Compound & Symmetry & System & Functional & Ionization potential [eV] \\
\hline
LaHBr2 & P63/mmc & sheet, 3 layers & r²SCAN+D3(BJ) & 7.42 \\